Simulation summary

clean germanium (100) surface with p(2×2) ordering of buckled dimers, reaction Ge2H6 → GeH3* + GeH3*, 1.28 nm² cell | optB88-vdW//r2SCAN+rVV10 (remark: r2SCAN+rVV10 missed its lab check on barriers; a lower path may exist) | ΔE‡ (from the adsorbed state) 0.92 eV | ΔETS (vs. separated reactants) 0.32 eV
In-Ga-O in the amorphous phase (In:Ga at. ratio 1:1), O atom (bonded to 1 In and 2 Ga; 3.66 Å from the defect) at interstitial H (charge -1; as H on metal; nearest metals In at 1.8 Å, Ga at 2.3 Å, Ga at 2.9 Å, In at 3.0 Å and Ga at 3.2 Å) | LAK on r2SCAN geometries (remark: such values missed their lab check; a learned potential made the glass; usually not the lowest form at this charge) | oxygen-17 quadrupolar coupling C_Q 4.88 MHz
gas-phase dissociative electron attachment e⁻ + GaMe2(OCH2CF3) → GaMe2⁻ + OCH2CF3 | B2GP-PLYP-D3(BJ)//ωB97X-D3(BJ) (remark: not checked against measurements) | thermodynamic energy threshold E_thr at 0 K 3.45 eV
amorphous Si₂N₂O substrate exposing 1.7 NH₂, 3.4 OH and 3.4 NH sites per square nanometer, reaction GeH4 → GeH3* + H* (with the H going to the surface's N or O, opening one of the surface's Si-N bonds), 1.18 nm² cell | rev-vdW-DF2//r2SCAN+rVV10 (remark: not checked against measurements; its edge-sharing tetrahedra may be unusually reactive; one patch of a glass that a learned potential made; the slab has a lower form) | energy change of reaction from isolated reactants to adsorbed products -0.14 eV
silicon-I, point defect Gd_Si | HSE06 (remark: not converged with the cell's size; a charge may not be stable; not checked against measurements; 4f levels left out) | (0/+) thermodynamic transition level above the valence band edge 0.45 eV | (0/+) thermodynamic transition level below the conduction band edge 0.69 eV | (−/0) thermodynamic transition level above the valence band edge 0.62 eV | (−/0) thermodynamic transition level below the conduction band edge 0.52 eV
formation of the SnCl₂(NC₄H₈)⁺/Cl⁻ ion pair in electron collisions with free SnCl₃(NC₄H₈) molecules, ligand: pyrrolidino | r2SCAN-D4//ωB97X-D3(BJ) (remark: not checked against measurements) | thermodynamic energy threshold E_thr at 0 K 7.53 eV
HfO2 (Pca21), S migration by the vacancy mechanism, path: the lowest for long-range travel along one line, on O's site, paired with a vacancy of O, charge +2 | r2SCAN (remark: a rival form or path lies close; not checked against measurements) | energy barrier to migration with the cell volume changed hydrostatically by -1.5% 1.747 eV | energy barrier to migration with the cell volume changed hydrostatically by +1.5% 1.536 eV | migration energy at -2% biaxial strain in the (001) plane 1.997 eV | diffusion barrier under uniaxial [100] loading, strain -1% 1.735 eV | diffusion barrier under uniaxial [100] loading, strain +1% 1.549 eV
uncovered TiN(100) substrate, recoil ejection of N from the surface, kick 25° from the outward normal at a random open azimuth to the N atom, which has 5 N-Ti bonds to the surface and is outermost, 0.71 nm² cell at 0 K, one trajectory after a recoil of 11.89 eV | r2SCAN molecular dynamics | peak restoring force on N 4.67 eV/Å | N rise at F_max 1.61 angstrom | trajectory angle to the surface normal upon detachment of the nitrogen 55 degrees | in-plane Ek of the N recoil as it escapes the surface 1.42 eV | kinetic energy in the slab upon escape of the nitrogen atom 0.71 eV | largest displacement of any substrate atom when the nitrogen atom breaks free of the surface 0.46 angstrom
a-InGaZnO (In:Ga:Zn = 3:1:1), Zn atom (bonded to 4 O; 3.67 Å from the defect) at an O vacancy holding one H (charge -1; as H on metal; the missing O was bonded to 2 In and 1 Zn; nearest metals In at 1.6 Å, In at 2.1 Å, In at 2.2 Å, Zn at 2.6 Å and Zn at 3.1 Å) | r2SCAN (remark: such values missed their lab check; a learned potential made the glass; it may ionize in a larger cell; metals trap two of the electrons, and in HSE06 such forms are almost never as stable as charge +1) | QCC C_Q for Zn-67 19.4 MHz | electric field gradient asymmetry parameter 0.72
fluorite-type nickel disilicide, migration of the B_Si–V_Si pair, path: the lowest for long-range travel | r2SCAN (remark: not checked against measurements) | lowest eigenvalue of the saddle-point elastic dipole tensor relative to the orientation-averaged ground state (positive for lattice expansion) -4.4 eV | second-largest eigenvalue of the migration dipole tensor P_sad − ⟨Pgs⟩, ground state averaged over its orientations, positive sign for dilation -3.3 eV | maximum eigenvalue of the elastic dipole difference P_saddle − ⟨Pgs⟩, with ⟨ ⟩ the average over orientations (positive = expansive) 3.1 eV
solid Co(C14H24N2)(C5H5) (C14H24N2 has SMILES C(C=NC1CCCCC1)=NC1CCCCC1), molecular crystal, space group P-1, 2 formula units per primitive cell | r2SCAN+rVV10//rev-vdW-DF2 (remark: the same calculation in rev-vdW-DF2 missed its lab check on differences between like compounds) | magnitude of the static lattice energy (vibrations neglected) 141.7 kJ mol⁻¹ | ΔH_sub(298 K) 137.6 kJ mol⁻¹
a 4-atom Co cluster on bare β-Si3N4(0001), lowest form found, unreacted with the surface | HSE06+D3(BJ)//r2SCAN+rVV10 (remark: the same calculation in r2SCAN+rVV10 missed its lab check; the program warned about an electronic state; the surface is metastable, as it has a lower form) | energy gain per atom on clustering of isolated adatoms (positive if clustering is favourable) -0.09 eV | average energy per atom needed to remove all atoms of the cluster from the surface to vacuum as free atoms 3.91 eV | ΔE of fission into supported clusters of size 2 and 2 0.73 eV